DFT results

According to r2SCAN meta-GGA, Ti2AgZn (#99) has a unscreened plasma energy of free electrons of 3.65 eV, a least unscreened plasma energy over polarisations of 3.55 eV, a lowest plasmon of 12.38 eV, a plasmonic quality −ε1/ε2 at 633 nm of 0.21, a sunlight absorbed by an opaque piece of 39 % and a daylight through a 10 nm film of 19 %. At the r2SCAN meta-GGA level, PdAu4 (#12) shows a mean Bader charge (Pd) of 0.09 e and a mean Bader charge (Au) of -0.02 e. At the r2SCAN meta-GGA level, Cr2Ir3Zn (#123) shows a bulk modulus of 233 GPa. At the r2SCAN+U shifted to the HSE06 gap level, chromium(III) arsenate (CrAsO4) (#62) shows an onset of direct absorption at 1 per μm of 4.09 eV, a computed onset above band gap of 0.23 eV, an onset of direct absorption at 10 per μm of 5.23 eV, a direct absorption at 589 nm of 0.00 per μm and an efficiency of an ideal solar cell 0.5 μm thick by direct absorption of 0.0 %.